First-principles data

PBEsol run on TaCo2 in Fd-3m, #227 finished: density of states within about 0.2 eV of the Fermi level = 1.355 states/eV per atom, spin polarisation near the Fermi level = -19.10 %, largest spin moment on one atom = 0.344 μB
PBE run on HfMoTiN3 in Imm2, +3% biaxial strain in the (001) plane finished: density of states within about 0.2 eV of the Fermi level = 0.461 states/eV per atom, energy relative to the unstrained cell = 27.16 meV/atom, mean in-plane stress, positive in tension = 13.32 GPa
PBE+D3(BJ)+SOC run on RbGaCuN2 in P-4m2, #115, +3% uniaxial strain along [001], other dimensions held finished: density of states within about 0.2 eV of the Fermi level = 0.785 states/eV per atom
PBE run on CdSiN2 in P-6m2, #187 finished: density of states within about 0.2 eV of the Fermi level = 0.449 states/eV per atom, mean Fermi velocity = 4.033 10⁵ m/s
PBE run on TaVSe5 in I4mm, #107, at 1.5 GPa finished: density of states within about 0.2 eV of the Fermi level = 0.640 states/eV per atom, largest spin moment on one atom = 0.000 μB
PBEsol run on NbVN2 in Pmma, #51 finished: density of states within about 0.2 eV of the Fermi level = 0.335 states/eV per atom
PBEsol run on Fe3Ga in Fm-3m, #225, on the lattice of Fe3Si finished: density of states within about 0.2 eV of the Fermi level = 0.850 states/eV per atom, mean Fermi velocity = 2.339 10⁵ m/s, spin polarisation near the Fermi level = -14.72 %, largest spin moment on one atom = 2.260 μB, Drude plasma energy (mean over directions) = 3.942 eV, resistivity times mean free path, ρλ (mean over directions) = 10.28 10⁻¹⁶ Ω m²; vs experimental value: unstrained Fe3Ga (Fm-3m): ordered moment = 2.18 μB (for Fe, 298 K, site D)
PW91 run on hcp copper in P6_3/mmc, #194, +1.5% biaxial strain in the (10-10) plane finished: density of states within about 0.2 eV of the Fermi level = 0.323 states/eV per atom, mean Fermi velocity = 9.838 10⁵ m/s
PBE run on GeSnC2 in R3m, +0.8% uniaxial strain along [0001] finished: density of states within about 0.2 eV of the Fermi level = 0.076 states/eV per atom, energy relative to the unstrained cell = 0.843 meV/atom, uniaxial stress, positive in tension = 2.240 GPa
PBE run on NiPd in P-3m1, #164 finished: density of states within about 0.2 eV of the Fermi level = 1.677 states/eV per atom, spin polarisation near the Fermi level = -58.30 %, largest spin moment on one atom = 0.762 μB
PBEsol run on Ag5AuSn2 in Amm2, #38 finished: density of states within about 0.2 eV of the Fermi level = 0.269 states/eV per atom
vdW-DF-cx run on Cu6AlSn in Pmm2 finished: density of states within about 0.2 eV of the Fermi level = 0.281 states/eV per atom
PBE run on Hf3B2 in P6_3/mmc, #194 finished: density of states within about 0.2 eV of the Fermi level = 0.649 states/eV per atom
PBEsol run on CdZnTe2 in R-3m, #166 finished: density of states within about 0.2 eV of the Fermi level = 0.463 states/eV per atom, mean Fermi velocity = 5.818 10⁵ m/s
revTPSS run on PbSiC2 in Pmm2, #25, at 0.5 GPa finished: density of states within about 0.2 eV of the Fermi level = 0.301 states/eV per atom, mean Fermi velocity = 8.250 10⁵ m/s
PBE run on TiTaNbC3 in I4mm, #107, -0.5% uniaxial strain along [110] finished: density of states within about 0.2 eV of the Fermi level = 0.334 states/eV per atom, energy relative to the unstrained cell = 0.580 meV/atom, uniaxial stress, positive in tension = -3.146 GPa